Computed values

Q: What does r²SCAN+rVV10 give for the ligand transfer O* + CF4 → O-CF3* + F*, which hands F to a top Hf atom (originally bonded to 6 O) on clean monoclinic HfO2(-111) surface (1.31 nm² cell)?
A: The F-Hf separation at the saddle point (bond formed in the reaction) is 2.08 Å, the C-O separation at the saddle point (bond formed in the reaction) is 2.02 Å, the r(C-F) at the TS, bond broken is 1.88 Å and the lower bound on the imaginary-mode wavenumber of the transition state is 360 1/cm.